Simulation summary

AsH2O10PZn4 [P1, #1] by DFT-PBEsol -> enthalpy of formation -1.59 eV atom⁻¹
Ge2SbScSe5 [P3m1, #156] by PET-OMat-S (machine-learned potential) (remark: doubtful: it includes the strain energy of another functional's geometry) -> enthalpy of formation -0.62 eV atom⁻¹
C4GeSi6Sn [P1, #1] by optB88-vdW (remark: doubtful: it includes the strain energy of another functional's geometry) -> enthalpy of formation 0.29 eV atom⁻¹
B5InN6 [Cm, #8] by DFT-PBEsol -> enthalpy of formation -0.82 eV atom⁻¹
AgTe2Y [P-42_1m, #113] by MACE-MPA-0 (machine-learned potential) -> enthalpy of formation -0.96 eV atom⁻¹
IrO4Ti [Cmmm, #65] by MACE-MPA-0 (machine-learned potential) -> enthalpy of formation -1.95 eV atom⁻¹
Ca2Mg4AsN3 [Cm] by PET-MAD-S 1.6 (machine-learned potential) -> enthalpy of formation -0.89 eV atom⁻¹
TaWMoS6 [Cm], sheet, 1 layer by PBE+D3(BJ) -> enthalpy of formation -0.93 eV atom⁻¹
Cl6CsInLiRb [R3m, #160] by vdW-DF -> enthalpy of formation -2.01 eV atom⁻¹
wurtzite GaP [P6_3mc, #186] by DFT-PBEsol -> enthalpy of formation -0.40 eV atom⁻¹ [experiment: GaP (sphalerite, F-43m): formation enthalpy -24.9 kcal/mol (298 K, from cell with black phosphorus, emf)]
CaO6Sn2Sr [Fm-3m, #225] by DFT (LDA) -> enthalpy of formation -2.49 eV atom⁻¹
W2MoGe3Si3 [Cm] by PET-MAD-S 1.6 (machine-learned potential) -> enthalpy of formation -0.13 eV atom⁻¹
Be4SSe3Te6Zn6 [Pm, #6] by DFT-PBE -> enthalpy of formation -0.49 eV atom⁻¹
AlNb2O8Sc [C222, #21] by MACE-MPA-0 (machine-learned potential) -> enthalpy of formation -2.99 eV atom⁻¹
C3Ge2Si3 [Cmm2, #35] by SCAN -> enthalpy of formation 0.36 eV atom⁻¹
ZnNiIn4O8 [F-43m] by DFT-PBEsol -> enthalpy of formation -1.42 eV atom⁻¹